{"formula": "ScNbC2 (11-20) surface", "sg": "#194", "case": "6.4 Å thick film", "xc": "PBEsol", "workfunction [eV]": 3.59}
{"formula": "GeBiGaTe4", "sg": "#12", "case": "two-dimensional structure, 1 ML", "xc": "vdW-DF2", "workfunction [eV]": 5.46}
{"formula": "HfTi2C", "sg": "Cmmm", "case": "(100) surface, 9.2 Å film", "xc": "r2SCAN", "workfunction [eV]": 4.06}
{"formula": "Ti4Co3", "sg": "P63/m", "case": "(0001) surface, 6.3 Å film", "xc": "r2SCAN", "workfunction [eV]": 4.09}
{"formula": "Sr2NiCuP2 (11-20) surface", "sg": "#187", "case": "9.9 Å thick film", "xc": "r2SCAN", "workfunction [eV]": 3.28}
{"formula": "RuCo4Ni3", "sg": "Pmm2", "case": "(110) surface, 4.1 Å film", "xc": "HSE06", "remark": "doubtful", "workfunction [eV]": 4.59}
{"formula": "LaGaAl3 (100) surface", "sg": "#107", "case": "10.6 Å thick film", "xc": "BEEF-vdW", "workfunction [eV]": 3.94}
{"formula": "SrRh2Sn2", "sg": "I4/mmm", "case": "(101) surface, 8.2 Å film", "xc": "PBEsol", "workfunction [eV]": 4.00}
{"formula": "Ta3Mn", "sg": "P4/mmm", "case": "(110) surface, 6.6 Å film", "xc": "PBEsol", "workfunction [eV]": 4.67}
{"formula": "Nb4Ru5Zn (110) surface", "sg": "#123", "case": "6.7 Å thick film", "xc": "r2SCAN+D3(BJ)-ATM", "workfunction [eV]": 4.58}
{"formula": "ZrSeTe", "case": "neutral Te on the Se site (Te(Se)) in a sheet, cell size N_atoms = 48", "xc": "BEEF-vdW", "workfunction [eV]": 5.13}
{"formula": "SrPtAs", "sg": "I41md", "case": "(100) surface, 12.8 Å film", "xc": "PBEsol", "workfunction [eV]": 3.32}
{"formula": "In5Sn2Bi4 (001) surface", "sg": "#10", "case": "11.0 Å thick film", "xc": "HSE06", "workfunction [eV]": 4.14}
{"formula": "PtAu5 (010) surface", "sg": "#65", "case": "17.9 Å thick film", "xc": "HSE06", "remark": "doubtful: the k-mesh, or the interpolation on it, may be too coarse", "workfunction [eV]": 5.03}
{"formula": "Ir2Co", "case": "(110) film, about 9 Å thick ({100} on the underlying cubic axes), with Rh for the outermost Co", "xc": "MS-PBEl", "workfunction [eV]": 5.34}
{"formula": "WIr (110) surface", "sg": "#123", "case": "11.7 Å thick film", "xc": "r2SCAN+SOC", "workfunction [eV]": 4.81}
{"formula": "MgLa3Y2 (101) surface", "sg": "#123", "case": "10.6 Å thick film", "xc": "BLYP", "workfunction [eV]": 1.89}
{"formula": "V5Pd (100) surface", "sg": "#12", "case": "13.3 Å thick film", "xc": "HISS", "workfunction [eV]": 3.90}
{"formula": "Sr7Ca3 (001) surface", "sg": "#2", "case": "10.2 Å thick film", "xc": "optB88-vdW", "workfunction [eV]": 2.66}
{"formula": "Pd5Au4Ag2 (010) surface", "sg": "#2", "case": "14.5 Å thick film", "xc": "N12", "workfunction [eV]": 4.72}
{"formula": "W5Mo7 (100) surface", "sg": "#12", "case": "13.3 Å thick film", "xc": "r2SCAN+SOC", "workfunction [eV]": 4.70}
{"formula": "SrCa2Zn2", "case": "(100)-oriented film, thickness t ≈ 9 Å (ordered-cell indices)", "xc": "r2SCAN", "workfunction [eV]": 2.74}
{"formula": "RuCu5", "sg": "C2/m", "case": "(100) surface, 11.5 Å film", "xc": "r2SCAN+SOC", "workfunction [eV]": 4.77}
{"formula": "NbCoGe (11-20) surface", "sg": "#186", "case": "8.0 Å thick film", "xc": "r2SCAN-L", "workfunction [eV]": 4.43}